formula  case  method  remark  effective phonon frequency ħΩ for charge state 0 in the 0/-1 configuration coordinate diagram [meV]  E(q = -1, R_eq of q = 0) − E(q = -1, R_eq of q = -1) [eV]  Huang–Rhys factor in charge state -1, starting from the geometry of charge state 0  effective phonon frequency ħΩ for charge state -1 in the 0/-1 configuration coordinate diagram [meV]  emission bandwidth at 0 K for electron capture by a center of charge 0 [eV]
m-hafnium oxide  substitutional iron on the hafnium site (Fe_Hf), net spin 4 μB at charge 0 and 5 μB at charge -1  DD-r2SCAN  the spin is unsure; such values missed their lab check  30  1.14  30  32  0.57